{"compound": "monoclinic ordered GeS₀.₂₅Se₀.₂₅Te₀.₅", "space_group": "C2/m, monoclinic", "method": "LDA", "remark": "doubtful: the gap is so narrow that the bands may be crossed or inverted", "calculated energy gap [eV]": 0.0}